Calculated properties

r²SCAN gives La2Mn2O3Se2 [I4/mmm] (-3% uniaxial strain along [100], other dimensions held) an average distance from each atom to its closest neighbor of 2.328 Å, a shortest Mn–neighbor distance in the first coordination shell of 1.993 Å and a largest Mn–ligand distance in the first coordination shell of 2.055 Å.